[harmonic transition-state theory on optB88-vdW//rev-vdW-DF2] the reaction RhH(CO)4* → RhH(CO)3* + CO* on Rh(111) precovered with 9.9 H per nm², 1.01 nm² cell (remark: the same calculation in rev-vdW-DF2 missed its lab check on clean surfaces' barriers; an adsorbed state may be short-lived; it may split as it lands; may be too fast, as any rise to the separated fragments isn't counted): log10 k_fwd (s⁻¹) at 200 °C = 12.5, log10 k_fwd (s⁻¹) at 300 °C = 12.5, log10 k_fwd (s⁻¹) at 400 °C = 12.5
[harmonic transition-state theory on rev-vdW-DF2] the reaction Ir(hfac)(CO)2* → Ir(CF3C(O)CC(CF3)O)(CO)2* + H* on Ir(111) precovered with 6.2 CH3 per nm², 1.61 nm² cell, hfac: hexafluoroacetylacetonate (remark: this method missed its lab check on clean surfaces' barriers; the barrier may be too high, as the path starts above the reactants' lowest state; may be too fast, as any rise to the separated fragments isn't counted): log10 k_fwd (s⁻¹) at 200 °C = -10.5, log10 k_fwd (s⁻¹) at 300 °C = -6.6, log10 k_fwd (s⁻¹) at 400 °C = -3.9, log10 of the reactive sticking coefficient at 300 °C, neglecting site blocking by the layer = -10.9
[harmonic transition-state theory on rev-vdW-DF2] surface reaction HCOOH(ads) → CHOH(ads) + O(ads) on Cp-covered Mo(321) (2.4 Cp nm⁻²), periodic surface cell of 1.67 square nanometres (remark: this method missed its lab check on clean surfaces' barriers; the layer has a lower arrangement that the search missed): log10 k_fwd (s⁻¹) at 200 °C = 10.9, log10 k_fwd (s⁻¹) at 300 °C = 11.3, log10 k_fwd (s⁻¹) at 400 °C = 11.6, log10 of the backward rate constant in site⁻¹ s⁻¹ at 300 °C and unit coverages = 0.4
[harmonic transition-state theory on rev-vdW-DF2] the reaction Co(Me-amd)2* → Co(CH3NC(CH2)NCH3)(Me-amd)* + H* on Si-terminated CoSi2(111) precovered with 5.4 CH3 per nm², 1.49 nm² cell, Me-amd: N,N'-dimethylacetamidinate (remark: this method missed its lab check on clean surfaces' barriers; the surface itself rearranges; an adsorbed state may be short-lived; may be too fast, as any rise to the separated fragments isn't counted): log10 k_fwd (s⁻¹) at 200 °C = -0.5, log10 k_fwd (s⁻¹) at 300 °C = 1.7, log10 k_fwd (s⁻¹) at 400 °C = 3.3